DFT results

Calculations on KCuTe in P-6m2 with HISS yield a theoretical electronic band gap of 1.89 eV.

Calculations on a (001)-oriented slab of Ta2Pt4Ni3 (about 8 Å thick (on the ordered crystal's own axes), with Pd for the outermost Ni) with PBEsol+SOC yield a density of states N(E) averaged over approximately EF ± 0.2 eV of 0.850 states/eV per atom.

With r2SCAN+D3(BJ)-ATM, we obtain for N substituting for O (site 4 of 8) in Ca3LaTi4O12 in Pm (1 in 24) a density of states N(E) averaged over approximately EF ± 0.4 eV of 0.166 states/eV per atom.

With HSE06, we obtain for a neutral Hf vacancy in Hf2TaNbC4 in R-3m (32-atom cell) a density of states N(E) averaged over approximately EF ± 0.4 eV of 0.180 states/eV per atom.

With r2SCAN, we obtain for V substituting for In in L12 Pt3In in Pm-3m (1 in 8) an a-axis lattice constant of 3.998 angstrom, an average of the 12 shortest interatomic distances from the doping site of 2.746 angstrom and a volume change per atom of -1.206 %.

Calculations on Zr3GeO8 in P-43m with r2SCAN yield an effective mass of electrons of 2.33 m₀.

Calculations on the (100) face of orthorhombic LuGaO3 (11.0 Å film) with r2SCAN+rVV10 yield a surface formation energy of 1.77 J/m^2.

Calculations on the point defect Cl_B in YB6 in Pm-3m (1 in 24) with vdW-DF3-opt1 yield a density of states N(E) averaged over approximately EF ± 0.4 eV of 0.142 states/eV per atom.

Calculations on the point defect Mn_Mo in D019 MoCo3 (1 in 6) with SevenNet-l3i5 (machine-learned potential) yield a ΔE_sub of 0.42 eV.

Calculations on Li3MgRh4Zn4 in Cm with r2SCAN yield a V/N of 13.4 Å³/atom.

With PBEsol, we obtain for a neutral Co-on-Ti antisite in TiMnCoGa in F-43m (32-atom cell, from the pure elements) a formation energy E_f of 1.41 eV.

Calculations on the (001) face of TaAlB in Cmcm (6.2 Å film) with PET-OMAD-S (machine-learned potential) yield a surface formation energy of 2.77 J/m^2.

With SevenNet-0 (machine-learned potential), we obtain for the point defect Cu_Fe in ScFeSi in P4/nmm (1 in 8) a ΔE_sub of 0.51 eV.

With HSE06, we obtain for AgGaTeSe in I212121 (remark: doubtful: it includes the strain energy of another functional's geometry) a formation energy of -0.45 eV per atom.

With HSE06, we obtain for ordered BaInAs0.5P0.5 in Pmn2_1 a theoretical electronic band gap of 0.00 eV.

Calculations on a freestanding sheet of MgB2F8 in C2/m (2 layers) with PBEsol+D3(BJ) yield an IP of 10.41 eV.

Calculations on In8AsP2Sb5 in Cm with PBEsol yield a V/N of 31.4 Å³/atom.

With r2SCAN, we obtain for the point defect Hg_Au in CsAuZnTe2 in Cmme (12.5% Hg) a theoretical widest gap in the density of states around EF of 0.779 eV and a theoretical E_LUMO − E_HOMO of 0.435 eV.

Calculations on Mg substituting for In in Ag5In in R32 (1 in 4) with HSE06 yield a ΔE_sub of -0.26 eV.

With SCAN+rVV10, we obtain for La2SnO5 in Pbam a V/N of 13.5 Å³/atom.

With PBEsol, we obtain for the neutral point defect V_Sb in ordered In0.25Ga0.25Al0.5Sb in P-42m (32-atom cell, from the pure elements) a formation energy E_f of 0.62 eV.

Calculations on the neutral point defect P_i in YZrP2 in R-3m (28-atom cell) with r2SCAN yield a density of states N(E) averaged over approximately EF ± 0.4 eV of 0.346 states/eV per atom.

With EV93, we obtain for the neutral point defect V_Zr (site 2 of 2) in ScZr4Se8 in R-3m (26-atom cell) a density of states N(E) averaged over approximately EF ± 0.4 eV of 0.389 states/eV per atom.

Calculations on the point defect Ti_Ni in trirutile NiTa2O6 (1 in 4) with r2SCAN yield an a-axis lattice constant of 4.737 angstrom, a c of 9.098 angstrom, an average of the 6 shortest interatomic distances from the doping site of 2.059 angstrom and a volume change per atom of 0.542 %.